Simulation summary

According to MACE-MPA-0 (machine-learned potential), a (0 1 0) slab of orthorhombic FeNiB (iron nickel boride) (Ima2, orthorhombic) (slab thickness = 10.0 Å) has a γ_surf of 3.0 J m-2.